Computed values

compound	symmetry	case	theory	remark	surface energy γ [J m⁻²]
(130)-oriented Ti$_{6}$SiN$_{4}$ surface	#63	-	r²SCAN	-	1.56
(011)-oriented baddeleyite-type tantalum oxynitride surface	-	-	r²SCAN	-	1.84
(001)-oriented Ge$_{2}$NF surface	#122	-	r²SCAN	-	0.05
(100)-oriented Pt$_{7}$NbB surface	#124	-	DFT-LDA	-	1.97
(001)-oriented TlCd$_{2}$O$_{5}$B surface	#55	-	r²SCAN	-	0.73
(103)-oriented β-vanadium(V) oxide surface	-	-	r²SCAN+U+rVV10	-	0.54
(023)-oriented zirconium(IV) nitride surface	#63	-	r²SCAN	-	1.52
(10$\bar{1}$0)-oriented In$_{4}$Pt$_{9}$Sc surface	#194	-	r²SCAN	-	1.46
(211)-oriented barium oxide surface	#216	-	r²SCAN	-	0.60
C49 TiSi2	Cmcm	(151) surface	r²SCAN	-	1.75
(10$\bar{1}$)-oriented Hf$_{15}$CaO$_{31}$ surface	#1	-	r²SCAN	-	1.36
(210)-oriented cubic cesium lithium molybdate surface	-	-	r²SCAN+rVV10	-	0.46
(101)-oriented tantalum monoxide surface	#12	-	r²SCAN	-	1.40
(001)-oriented Zr$_{2}$InCuS$_{6}$ surface	#11	-	r²SCAN+rVV10	-	0.32
(11$\bar{2}$3)-oriented Al$_{15}$Ga$_{16}$Si$_{2}$As$_{31}$ surface	#160	-	r²SCAN	may be polar	0.95
(001)-oriented Ga$_{5}$Fe surface	#140	-	r²SCAN	-	0.97